First-principles data

ωB97X-D3(BJ) predicts that the transition state for the gas-phase protolysis reaction HfCl3I + HI → HfCl2I2 + HCl (singlet reaction channel) has a length of the breaking Hf–Cl bond of 2.53 Å, a Mayer bond order of the scissile hafnium–chlorine bond of 0.67, a length of the breaking H–I bond of 1.83 Å, a Mayer bond order of the scissile hydrogen–iodine bond of 0.54, a length of the developing hafnium–iodine bond of 2.92 Å and a Mayer bond order of the incipient Hf···I bond of 0.59.